Calculated properties

the reaction Ni(dmap)2* → Ni(CH3N(CH3)CHCH(CH3)O)(dmap)* + H* on Ni/Si-terminated NiSi(111) precovered with 5.2 Cl per nm², 1.54 nm² cell, dmap: 1-dimethylamino-2-propoxide by rev-vdW-DF2 (remark: this method missed its lab check on clean surfaces' barriers; the layer rearranges into a higher form than its reference, and a lower one may exist; the search may have missed a lower arrangement of the layer) → intrinsic activation energy of the surface step, from the adsorbed reactant 1.16 eV, transition-state energy referenced to the vapor-phase reactant -1.55 eV
monoclinic HfO₂ [P2₁/c, monoclinic], Ta_{Hf}-Sc_{Hf}, charge -1, spin 1/2, about C1 symmetry, nucleus: Hf with 7 O at 2.05 to 2.25 Å, 3.44 Å from the atom with the most spin by PBEsol on HSE06 geometries → Voronoi atomic spin population ρ 0.019 electrons
2H-MoTe₂ (P63/mmc) with a substitutional Se_Te density of 5.4×10²⁰ cm⁻³ (2.08% of the Te sublattice), layered bulk, periodic dopants (q = 0), undoped r2SCAN+rVV10 cell, w/o SOC by TASK on r2SCAN+rVV10 geometries (remark: not checked against measurements) → number of free carriers per dopant atom in the host bands 0.00
BN [F-43m], Be on B's site next to Si on B's site, charge 0, Cs symmetry by RPBE at r2SCAN's lattice → ⟨d(Si–N)⟩ over 4 N neighbors of the defect Si 1.684 Å, ⟨d(Be–N)⟩ over 4 N neighbors of the defect Be 1.644 Å
reaction Ti(CH3)Cl3* → TiCl3* + CH3* on Al-terminated γ-TiAl(110) precovered with 17.5 Al per nm², periodic surface cell of 1.37 square nanometres by optB88-vdW//rev-vdW-DF2 (remark: the same calculation in rev-vdW-DF2 missed its lab check on clean surfaces' barriers; the path may rise further; only an estimate, as no saddle converged) → intrinsic activation energy of the surface step, from the adsorbed reactant 0.09 eV, transition-state energy referenced to the vapor-phase reactant -0.48 eV
Al replacing Ir at the coincidence interface of IrAl(110) with O-terminated α-quartz SiO₂(0001), single antisite per 1.27 nm², domain-matched 10:6 in surface cells, rotated 0°, residual strain of 1.4% and -0.6% in the SiO₂ by r2SCAN meta-GGA (remark: this method missed its lab check; an idealized interface, with no sites tried inside the SiO2; the partner has distorted; the host has moments that may be an artifact; the conductor would break within itself first; the fracture surfaces are metastable; the bare oxygen-rich face may have a lower form) → Rice–Wang ΔW_sep per antisite atom (IrAl fracture surface, < 0 embrittling) 0.74 eV, areal change in work of separation, antisite atom on the IrAl fracture surface 0.09 J/m²
reaction Pt(CH3)3Cp(g) + 16 N2O(g) → Pt(s) + 8 CO2(g) + 7 H2(g) + 16 N2(g) by CCSD(T) with measured sublimation enthalpies → change in enthalpy on reaction, ΔH, at 298 K -49.13 eV
amorphous mixed oxide of indium, gallium and zinc in the atomic proportions 4:1:1, In atom (bonded to 6 O; to 5 O without the defect; 3.70 Å from the defect) at an O vacancy (charge 0; the missing O was bonded to 4 In; nearest metals In at 1.8 Å, In at 2.1 Å, In at 2.2 Å, In at 2.8 Å and In at 3.5 Å) by HSE06 on r2SCAN geometries (remark: such values missed their lab check, which had only other elements; a learned potential made the glass; includes a lasting rearrangement of the glass) → ¹¹⁵In NMR quadrupolar coupling parameter C_Q 133 MHz